Calculated properties

compound  symmetry  case  method  remark  result
aqueous InF₂(H₂O)-NHIn(OH)₂(H₂O) + HF₂⁻ reaction (In–N cleavage, InN cluster model)  -  3 added explicit waters, c(etchant) = 1 mol/L, via initial addition of the new group to the metal  ωB97M-V/SMD//B3LYP-D4  this method missed its lab check; includes the metal's uptake of water; the metal may hold too few waters; forms with a further bridge, which can be much lower, were left out  G_rel of the reactant complex (RC) at 25 °C, with the infinitely separated reactants set to zero -63.7 kJ/mol; G_rel of the first TS (In-F forming, In-O breaking) at 25 °C, referenced to the free reactants -39.7 kJ/mol; ΔG(INT) relative to isolated reactants (bond unbroken, new metal-bound group other than H₂O, T = 25 °C) -80.7 kJ/mol; Gibbs energy of the In–N cleavage/H-transfer transition state TS2 at 25 °C relative to the reactants at infinite separation -8.3 kJ/mol; ΔG_PC relative to isolated reactants (T = 25 °C) -94.4 kJ/mol
amorphous indium zinc oxide with an atomic In:Zn ratio of 1:2  -  O atom (bonded to 2 In and 2 Zn; 2.83 Å from the defect) at interstitial H (charge +1; as a hydroxyl; nearest metals Zn at 2.3 Å, Zn at 2.5 Å, In at 2.7 Å, In at 2.7 Å and In at 2.7 Å)  LAK on r²SCAN geometries  such values missed their lab check; a learned potential made the glass  NQCC C_Q for ¹⁷O -3.77 MHz
EtSH adsorbed on α-cristobalite SiO2(101) with 4.9 OCH3 per nm²  -  coverage 0.61 per nm², reacted: split into C3H8S (with CH3 from the surface, unbound) and H (on O), 1 S-H bond opened  rev-vdW-DF2//r²SCAN+rVV10  not checked against measurements; other products may be lower  reactive adsorption energy relative to the gas-phase molecule (negative = exothermic) -1.03 eV
bare, unpassivated (001) surface of the monoclinic polymorph of HfO₂  -  surface Hf atom (bonded to 4 O, and to C of the adsorbate; 0.8 Å below the adsorbate-free surface's top heavy atom) beside reacted AlEt3 (split into C4H10Al (on Hf and O) and C2H5 (on Hf)), surface coverage 0.95 nm⁻²  PBEsol ΔSCF on r²SCAN+rVV10 geometries  its lab check passed, but had no case like this; the surface is metastable, as it has a lower form; its calibration, in a metal, may not carry over; other products may be lower; less sure for a transition metal in a compound  Hf 4f7/2 binding energy (referenced to the vacuum level of the adsorbate-free surface, calibrated to one measured line) 21.49 eV
gaseous Ir(NMe2)3  -  name: tris(dimethylamido)iridium  binary-encounter-Bethe (BEB) theory on G0W0 levels//ωB97X-D3(BJ)  not checked against measurements  total electron-impact ionization cross section at the peak 36.1 Å²; energy of the electron-impact ionisation cross-section maximum 70 eV
amorphous In-Ga oxide (In:Ga = 1:2)  -  Ga atom (bonded to 4 O; 2.93 Å from the defect) at an O vacancy holding one H (charge +1; as H on metal; the missing O was bonded to 3 Ga; nearest metals Ga at 1.9 Å, Ga at 2.3 Å, Ga at 2.7 Å, Ga at 2.9 Å and Ga at 2.9 Å)  r²SCAN  such values missed their lab check; a learned potential made the glass  nuclear quadrupole coupling constant C_Q of ⁷¹Ga 22.9 MHz; EFG asymmetry parameter η 0.42
Cl_O in amorphous In-Ga-Zn-O (In:Ga:Zn = 1:1:2)  -  mean value over the sites  HSE06 (relaxed in HSE06)  a learned potential made the glass; not checked against measurements; some of its traps are shallow in r2SCAN, and may ionise in a larger cell  (+/-) charge transition level below the CBM -0.88 eV
Nb₄N₃  I4/mmm, No. 139  silver impurity atoms dissolved, element-rich limits at μ_i = μ_i(pure element) or where a vacancy formation energy reaches zero, other compounds neglected  RPBE on r²SCAN geometries  the same calculation in r2SCAN missed its lab check  equilibrium activation energy for diffusion by the Nb vacancy mechanism, relative to its most stable site (Nb-rich limit) 4.42 eV; equilibrium E_a for Nb-vacancy-assisted diffusion from the ground-state site, N-rich 3.04 eV
diamond cubic silicon  -  substitutional Ir impurity, net magnetization 1 μB (q = 0), 0 μB (q = -1)  HISS  such values missed their lab check  E_rel (q = 0, from the q = -1 geometry) 0.16 eV; Huang–Rhys factor for lattice relaxation after the charge-state change -1 → 0, evaluated in charge state 0 9.3; effective harmonic phonon energy of the q = 0 potential energy curve in the 0/-1 configuration coordinate diagram 18 meV; E_rel (q = -1, from the q = 0 geometry) 0.18 eV; Huang–Rhys factor for lattice relaxation after the charge-state change 0 → -1, evaluated in charge state -1 9.7; effective harmonic phonon energy of the q = -1 potential energy curve in the 0/-1 configuration coordinate diagram 19 meV
non-crystalline InGaZnO₄  -  Ga atom (neighbours O at 1.86, 1.90, 1.92, 1.97 and 2.19 Å; nearest metal Ga at 2.75 Å; 4.51 Å from the defect) at an O vacancy holding one H (charge 0; as H on metal; the missing O was bonded to 2 Ga and 1 Zn; nearest metals Ga at 1.7 Å, Ga at 1.8 Å, Zn at 2.0 Å, Zn at 3.8 Å and In at 3.8 Å)  HSE06 on r²SCAN geometries  not checked against measurements; a learned potential made the glass; it may ionize in a larger cell; this method's Ga and In couplings were 30 to 70% too small in two measured radicals; the isotropic part lacks core polarization; this form is never the stable one in HSE06  isotropic hyperfine coupling a_iso of gallium-69 38.2 MHz; principal value of A(⁶⁹Ga) with the smallest magnitude 36.6 MHz; ⁶⁹Ga hyperfine tensor eigenvalue of second-largest magnitude 36.8 MHz; ⁶⁹Ga hyperfine principal value (largest in magnitude) 41.4 MHz
tetragonal STO  -  Ru-on-Ti substitution, charge +2, spin 1, about C1 symmetry, nucleus: Ti with 6 O at 1.88 to 2.01 Å, 3.93 Å from the atom with the most spin  DD-PBE0 on HSE06 geometries  not checked against measurements; some of the distortion may be the host's own  ⁴⁷Ti QCC 9.26 MHz
zinc-blende gallium(III) arsenide  -  B–vacancy complex (B_Ga–V_As), charge +3, C3v symmetry, atom: the defect's B, with 3 As as neighbours  r²SCAN  -  highest single-atom vibrational wavenumber with all other atoms frozen 593 cm⁻¹; middle principal Einstein frequency of the atom with the rest of the lattice held fixed 593 cm⁻¹; Einstein wavenumber along the softest principal axis (all other atoms fixed) 367 cm⁻¹
diplatinum silicide  I4/mmm, No. 139  freestanding 1.65-nm-thick (101)-oriented thin film, 15-atomic-layer slab, Pt-terminated on both sides, unrelaxed spacing of 0.82 Å to the subsurface Si layer, T = 300 K, transport along [010], projected onto atomic spheres  r²SCAN  -  relative contribution of atomic layer 7 from the top (platinum) to the ballistic conductance 9.2 %; relative contribution of atomic layer 8 from the top (silicon) to the ballistic conductance 1.8 %
INT2 for Ti–O bond cleavage in Ti(OH)₃-OTi(OH)₃ (TiO₂ cluster model) by aqueous HF₂⁻  -  6 further explicit waters, etchant at 1 mol/L, a path on which the metal first binds the new group; at this point: with the bond whole and a new group other than water on the metal  ωB97M-V/SMD//B3LYP-D4  -  bond order (Wiberg) of the Ti–O linkage to the departing fragment 0.60; IAO atomic charge at the Ti centre 1.44 e; charge of the departing O atom in the intrinsic atomic orbital basis -0.76 e
zirconium orthosilicate  I4₁/amd, No. 141  Zr vacancy, charge -1, spin 1/2, about C1 symmetry, nucleus: Si with 4 O at 1.63 Å, 3.47 Å from the atom with the most spin  DD-PBE0 on HSE06 geometries  this charge is never the stable one; the state is in doubt  Voronoi spin population of the atom 0.000 electrons
(Ca, Si)-codoped w-AlN with Ca on 16.7% and Si on 16.7% of cation sites  -  film orientation (0001), biaxial strain 0%, one Al₃₂Ca₈Si₈N₄₈ SQS, switching path: uniform, via layered hexagonal  r²SCAN+rVV10  -  transition-state cell volume normalised by the number of cation sites 20.64 Å3; axial ratio c/a of the saddle-point configuration 1.481; calculated bandgap (at the transition state) 3.0 eV
the gas-phase ligand exchange HfCl4 + In(CH3)3 → Hf(CH3)Cl3 + In(CH3)2Cl  -  -  transition-state theory with Eckart tunneling on PBE0-D3(BJ)//ωB97X-D3(BJ)  not checked against measurements; overstated, as the saddle lies below the reactants  log10 of the bimolecular rate constant in cm³/(molecule·s) at 100 °C (high-pressure limit) -13.1; log10 of the bimolecular rate constant in cm³/(molecule·s) at 200 °C (high-pressure limit) -13.5; log10 of the bimolecular rate constant in cm³/(molecule·s) at 300 °C (high-pressure limit) -13.7; log10 of the bimolecular rate constant in cm³/(molecule·s) at 400 °C (high-pressure limit) -13.9
amorphous In-Ga-Zn oxide (In:Ga:Zn = 1:1:4)  -  O atom (bonded to 1 Ga and 2 Zn; 2.70 Å from the defect) at interstitial H (charge -1; as H on metal; nearest metals Zn at 1.6 Å, Zn at 1.7 Å, In at 2.9 Å, In at 2.9 Å and Zn at 3.0 Å)  r²SCAN  such values missed their lab check; a learned potential made the glass; usually not the lowest form at this charge  NQCC C_Q for ¹⁷O 4.28 MHz; EFG asymmetry parameter η 0.15
oxygen interstitial near the heterointerface of an amorphous HfO₂ film on amorphous Al₂O₃  -  interface 1, 3.1 Å into a-HfO₂, bonds to 2 Hf + 1 O (q = +2) and to 3 Hf (q = -2), Fermi energy at the top of the a-HfO₂ valence band, relative to O₂ molecules  HISS  one site in one model; not checked against measurements  formation energy for a defect charge of +1 -0.35 eV
amorphous indium zinc oxide with an atomic In:Zn ratio of 5:1  -  non-defective cell, melt-quench realization 3  r²SCAN ΔSCF  such values missed their lab check; a learned potential made the glass  mean O 1s − In 3d core-level binding energy difference minus that of crystalline In₂O₃ -0.13 eV; mean O 1s − Zn 2p core-level binding energy difference minus that of crystalline ZnO -0.57 eV
MgO  Fm-3m  N on O's site, net spin 2 μB at charge +1 and 1 μB at charge 0  HISS  from an extrapolated curve; such barriers missed their lab check, and real ones can be far lower  E_b,p (classical, CC diagram, q = 0 before capture) 0.03 eV
SiClF₃/HfSi(210) adsorption system (Si-terminated surface, crystal axes chosen so that b < c < a)  -  -  rev-vdW-DF2  -  change in zero-point vibrational energy (ZPVE) upon adsorption 0.02 eV; net charge of the adsorbed species by Bader analysis -0.08 e; Δφ on adsorption at 1.07 nm² per adsorbate -0.31 eV; highest harmonic wavenumber of the adsorbate 975 cm⁻¹
clean α-Al₂O₃(11̄02)  -  surface Al atom (bonded to 5 O, and to Cl of the adsorbate; 0.2 Å below the adsorbate-free surface's top heavy atom; one of 2 alike) beside intact adsorbed HfCl4, surface coverage 0.82 nm⁻²  r²SCAN ΔSCF on r²SCAN+rVV10 geometries  its lab check passed, but had no case like this; its calibration, in a metal, may not carry over  Al 2p3/2 binding energy (referenced to the vacuum level of the adsorbate-free surface, calibrated to one measured line) 79.23 eV
isolated Hf adatom on a 1T-ZrS₂ monolayer  -  -  PBEsol  the same calculation in r2SCAN+rVV10 missed its lab check on barriers  adatom migration barrier for hopping in the most favorable direction 0.987 eV
glassy TiSi₂O₆  -  one Ar atom, at one cell's bottleneck, in a ring of 3 Ti, 4 Si and 7 O atoms, centred 2.19 Å from the nearest atom of the undisturbed glass, closest contact Ar to O 2.59 Å, at the transition state  r²SCAN+rVV10  a learned potential made the glass  largest harmonic wavenumber of the guest species with the host immobilized 260 cm⁻¹; 2nd highest guest harmonic frequency in the frozen-host approximation 190 cm⁻¹
HfN  Fm-3m  V migration by the interstitial mechanism  RPBE on r²SCAN geometries  not checked against measurements  3D migration barrier 0.86 eV; formation energy of the highest transition state for V migration, referenced to bulk V 9.04 eV
the reaction AlHF2* → AlF2* + H* on Pt(111)  -  -  rev-vdW-DF2  the saddle is mainly another motion than the bond's breaking  transition-state Al–H bond length for the bond being broken 1.60 angstrom; ν‡ (magnitude of the imaginary frequency, fixed slab) 121 cm⁻¹; net adsorbate charge at the transition state from Bader analysis 0.08 e; zero-point energy correction to the forward activation energy -0.01 eV
2-atom Ni cluster on the β-Si₃N₄(101̄0) surface terminated by 4.5 NH₂ and 4.5 NH per nm²  -  lowest-energy isomer identified, without surface reaction  rev-vdW-DF2  the same calculation in r2SCAN+rVV10 missed its lab check; may include a change of the surface itself; an atom lies within the surface; a lower flat form between the capping groups may have been missed; rests on an intact structure that is metastable against reacting with the surface; the program warned about an electronic state  cohesive energy per atom of the adsorbed cluster, including its bonding to the surface, vs. free atoms (positive = bound) 2.42 eV
hydrogen loss from adsorbed SiH₂I₂ (SiH₂I₂* → SiHI₂* + H*) on the Si-terminated C54-TiSi₂(111) slab carrying 10.3 preadsorbed CH₃/nm²  -  cell cross-section 1.36 nm^2  optB88-vdW//rev-vdW-DF2  the same calculation in rev-vdW-DF2 missed its lab check on clean surfaces' barriers; the layer has a lower arrangement that the search missed; the surface itself rearranges; counts from the reactant's rearranged layer; may include a further rebuilding of the surface; the barrier may be too low, as DFT didn't follow the whole path  transition-state energy relative to the gas-phase reactant 0.93 eV
wurtzite AlN  P63mc  B on Al's site next to Sc on Al's site, charge -1, spin 1/2, about C1 symmetry, nucleus: Al with 4 N at 1.82 to 1.90 Å, 3.25 Å from the atom with the most spin  HSE06  the isotropic part lacks core polarization  isotropic component of the aluminum-27 hyperfine interaction 55.2 MHz; b(²⁷Al) = (A_∥ − A_iso)/2 2.02 MHz
crystalline SiGe (F-43m) containing 6.25 O_Si impurities per hundred Si sites (1.5×10²¹ cm⁻³)  -  ordered alloy, periodic array of neutral dopants, at the undoped r2SCAN lattice, site symmetry mm2, no spin-orbit coupling  r²SCAN  not checked against measurements; the host is distorted throughout the cell; another form is close in energy, and other methods may prefer it; its carriers are neither clearly free nor bound  calculated in-gap impurity band centroid above the valence band edge 0.63 eV; calculated energy of the in-gap impurity band bottom with respect to the valence band edge 0.37 eV; calculated upper edge of the dopant-induced band in the gap with respect to the valence-band maximum 0.99 eV; fractional occupancy f of the in-gap impurity band 0.0 %; weight of the in-gap impurity states on the O site 6 %; weight on the first coordination shell of O of the impurity band (IB) within the bandgap 47 %
H₂PO₄⁻-assisted hydrolysis of the Si–N bond in Si(NHSiH₃)₃-NH₂ (a silicon nitride cluster model) in aqueous solution  -  3 additional explicit waters, etchant concentration 1 mol/L, associative mechanism, alternative to the lowest-energy path located  LC-ωPBE-D3(BJ)/SMD//B3LYP-D4  this method missed its lab check; ωB97M-V's Si-N barriers are far below those from measured etch rates  Gibbs free energy of activation ΔG‡ at 25 °C for the greatest climb from the reactants or any previously reached minimum 50.7 kJ/mol